| crystal | symmetry | system | method | remark | E(pair) − E(isolated defects) [eV] |
|---|---|---|---|---|---|
| MgCd$_7$Se$_4$Te$_4$ | Cm, #8 | pair arrangement: intermediate | PET-OMAD-S (machine-learned potential) | doubtful: the cells may differ in a second way, such as a distortion that only some of them made, so their differences needn't come from the stated change | 0.097 |
| Ag$_2$Cu$_4$O$_7$F | P1, #1 | small pair separation | DFT-HSE06 | doubtful: it includes the strain energy of another functional's geometry | -0.227 |
| Ti$_6$RuSi$_{11}$ | P1, #1 | small pair separation | DFT-PBEsol | doubtful | -0.401 |
| Be$_2$Cd$_5$GaSe$_8$ | P1, #1 | small pair separation | DFT-r2SCAN | doubtful | -0.806 |
| CoNi$_6$Ge | Cm, #8 | small pair separation | DFT-HSE06 | doubtful: it includes the strain energy of another functional's geometry | -0.198 |
| AlIn$_8$As$_9$ | R3m, #160 | two widely spaced dopants | PET-OMAD-S (machine-learned potential) | - | -0.043 |
| As$_{14}$Be$_2$Te$_{19}$ | P1, #1 | two widely spaced dopants | DFT (LDA) | doubtful: it includes the strain energy of another functional's geometry | -1.003 |
| Al$_7$SiP$_6$As$_2$ | P1, #1 | small pair separation | PET-OMat-S (machine-learned potential) | - | 0.673 |
| Sn$_2$Bi$_{10}$Se$_9$O$_{12}$ | P1, #1 | small pair separation | PET-OMat-S (machine-learned potential) | doubtful: the cells may differ in a second way, such as a distortion that only some of them made, so their differences needn't come from the stated change | -0.103 |
| Mg$_7$PdC$_4$ | Immm, #71 | small pair separation | DFT (LDA) | doubtful: it includes the strain energy of another functional's geometry | -0.387 |
| Mg$_2$Ac$_4$Ni$_2$O$_{11}$N | Pm, #6 | small pair separation | DFT-HSE06 | doubtful: it includes the strain energy of another functional's geometry | -4.138 |
| Ge$_3$Bi$_{10}$Se$_2$Te$_{21}$ | P3, #143 | two widely spaced dopants | rVV10 | doubtful: the reference from which the result counts may be unsound | -0.218 |
| Ga$_6$Al$_3$As$_5$TeSb$_3$ | P3, #143 | two widely spaced dopants | r2SCAN+D3(BJ)-ATM | - | -0.007 |
| Ta$_5$CdS$_{12}$ | P31m, #157 | pair arrangement: intermediate | r2SCAN+D3(BJ) | doubtful: the cells may differ in a second way, such as a distortion that only some of them made, so their differences needn't come from the stated change | -0.980 |
| La6Sc3Pd2Ir10Sb9 | C222 | close pair | DFT-HSE06 | doubtful: it includes the strain energy of another functional's geometry | -0.094 |
| Zn$_4$NiP$_7$ | P1, #1 | small pair separation | DFT (LDA) | doubtful: it includes the strain energy of another functional's geometry | -1.899 |
| CdGa$_6$N$_2$P$_5$ | C2, #5 | pair arrangement: intermediate | optPBE-vdW | doubtful: it includes the strain energy of another functional's geometry | -0.147 |
| Ge$_2$Si$_{13}$As | P1, #1 | two widely spaced dopants | DFT (LDA) | doubtful: it includes the strain energy of another functional's geometry | 0.009 |
| LaMo$_{11}$Ir$_4$ | Immm, #71 | small pair separation | optB88-vdW | doubtful: it includes the strain energy of another functional's geometry | -0.713 |
| Hf2ZrTiAsS7 | P1 | middle pair | HSE06+D3(BJ) | doubtful: it includes the strain energy of another functional's geometry | -0.228 |
| Y$_6$Pd$_3$In$_{22}$Sn$_2$ | P2, #3 | pair arrangement: intermediate | DFT-HSE06 | doubtful: it includes the strain energy of another functional's geometry | 0.262 |
| Y$_7$Sc$_7$Te$_2$Se$_{12}$ | R3, #146 | two widely spaced dopants | TM | doubtful: it includes the strain energy of another functional's geometry | -0.064 |
| FeCo$_{11}$Ni$_3$Cu$_3$ | P31m, #157 | pair arrangement: intermediate | PET-OMat-S (machine-learned potential) | - | 0.056 |
| Ti$_3$Sn$_{12}$S$_{15}$P$_2$Se$_{13}$ | Cm, #8 | small pair separation | r2SCAN+D3(BJ)-ATM | doubtful: it includes the strain energy of another functional's geometry | -0.307 |